First-principles data

Formula  System  Theory  Remark  D_0 [eV]
gas-phase dissociation Al(iPr) → Al + iPr  -  CCSD(T)//ωB97X-D3(BJ)  not checked against measurements  2.59
F atom loss from gaseous HfFCl2 to form HfCl2  -  B2GP-PLYP-D3(BJ)//ωB97X-D3(BJ)  not checked against measurements; spin-contaminated  6.80
bond scission in a free SiCl2(SH) molecule to form SiCl2 and SH  -  r²SCAN-D4//ωB97X-D3(BJ)  not checked against measurements  2.27
the gas-phase dissociation VOF2 → VF2 + O  -  CCSD(T)//ωB97X-D3(BJ)  not checked against measurements; some of this molecule's thresholds have a large triples correction  6.11
gas-phase dissociation TaCl4(OtBu) → TaCl4 + OtBu  -  PBE0-D3(BJ)//ωB97X-D3(BJ)  not checked against measurements  4.17
gas-phase dissociation Ga(allyl)Me → GaMe + allyl  -  B2GP-PLYP-D3(BJ)//ωB97X-D3(BJ)  not checked against measurements  0.84
gas-phase dissociation AcOMe → CH3OC(O)CH2 + H  parent molecule: methyl acetate  B2GP-PLYP-D3(BJ)//ωB97X-D3(BJ)  not checked against measurements  4.11
bond scission in a free Pt(O2CH)2 molecule to form Pt(O2CH) and O2CH  -  PBE0-D3(BJ)//ωB97X-D3(BJ)  not checked against measurements  4.58
bond scission in a free Rh(SiH3)(CO)2 molecule to form Rh(CO)2 and SiH3  -  r²SCAN-D4//ωB97X-D3(BJ)  not checked against measurements  2.77
I atom loss from gaseous CBrI3 to form CBrI2  -  CCSD(T)//ωB97X-D3(BJ)  not checked against measurements  1.58
the gas-phase dissociation SH(NEtMe) → SH + NEtMe  -  ωB97M-V//ωB97X-D3(BJ)  not checked against measurements  2.51
reaction CHF=CF(g) → C2HF(g) + F(g)  parent molecule: 1,2-difluorovinyl radical  B2GP-PLYP-D3(BJ)//ωB97X-D3(BJ)  not checked against measurements  2.27
the gas-phase dissociation SnF4(py) → SnF4 + pyridine  py: pyridine  PBE0-D3(BJ)//ωB97X-D3(BJ)  not checked against measurements  1.28
gas-phase dissociation SiH(OEt)3 → SiH(OEt)2 + OEt  -  B2GP-PLYP-D3(BJ)//ωB97X-D3(BJ)  not checked against measurements; a structure keeps a stray imaginary mode  5.20
the gas-phase dissociation WF6(PMe3) → WF5(PMe3) + F  -  B2GP-PLYP-D3(BJ)//ωB97X-D3(BJ)  not checked against measurements  3.96
gas-phase dissociation PMe2(NCO) → PMe2 + NCO  -  PBE0-D3(BJ)//ωB97X-D3(BJ)  not checked against measurements  3.83
O atom loss from gaseous TeO2(OH)2 to form TeO(OH)2  -  PBE0-D3(BJ)//ωB97X-D3(BJ)  not checked against measurements  2.04
I atom loss from gaseous ZnFI to form ZnF  -  r²SCAN-D4//ωB97X-D3(BJ)  not checked against measurements  3.23
H atom loss from gaseous WHCl2 to form WCl2  -  ωB97M-V//ωB97X-D3(BJ)  not checked against measurements; a ground state's spin is unsure  3.00
gas-phase dissociation BCl3(py) → BCl2(py) + Cl  py: pyridine  PBE0-D3(BJ)//ωB97X-D3(BJ)  not checked against measurements  3.58
gas-phase dissociation AlCl2(dmp) → AlCl2 + dmp  dmp: 3-dimethylaminopropyl  B2GP-PLYP-D3(BJ)//ωB97X-D3(BJ)  not checked against measurements  4.76
O atom loss from gaseous WOI to form WI  -  PBE0-D3(BJ)//ωB97X-D3(BJ)  not checked against measurements  7.26
the gas-phase dissociation BMe2(OEt) → BMe2 + OEt  -  B2GP-PLYP-D3(BJ)//ωB97X-D3(BJ)  not checked against measurements; a structure keeps a stray imaginary mode  5.80
gas-phase dissociation Htfac → CF3C(OH)CHC(O)CH2 + H  parent molecule: trifluoroacetylacetone (enol)  B2GP-PLYP-D3(BJ)//ωB97X-D3(BJ)  not checked against measurements  4.02
gas-phase dissociation BMeEt → BEt + CH3  -  CCSD(T)//ωB97X-D3(BJ)  not checked against measurements  3.11
the gas-phase dissociation InCl2(dmp) → InCl2 + dmp  dmp: 3-dimethylaminopropyl  ωB97M-V//ωB97X-D3(BJ)  not checked against measurements  3.59
gas-phase dissociation GaH(OMe)2 → GaH(OMe) + OCH3  -  r²SCAN-D4//ωB97X-D3(BJ)  not checked against measurements  3.60
the gas-phase dissociation Ga(vinyl)3 → Ga(vinyl)2 + C2H3  -  B2GP-PLYP-D3(BJ)//ωB97X-D3(BJ)  not checked against measurements  3.66
F atom loss from gaseous CuFCl to form CuCl  -  r²SCAN-D4//ωB97X-D3(BJ)  not checked against measurements; an electronic state is unsure  3.81
Cl atom loss from gaseous CoOCl2 to form CoOCl  -  ωB97M-V//ωB97X-D3(BJ)  not checked against measurements; the double hybrid and the other functionals disagree  1.59
the gas-phase dissociation SbOBr3 → SbOBr2 + Br  -  PBE0-D3(BJ)//ωB97X-D3(BJ)  not checked against measurements  2.13
gas-phase dissociation TaCl4(acac) → TaCl3(acac) + Cl  acac: acetylacetonato  ωB97M-V//ωB97X-D3(BJ)  not checked against measurements  3.86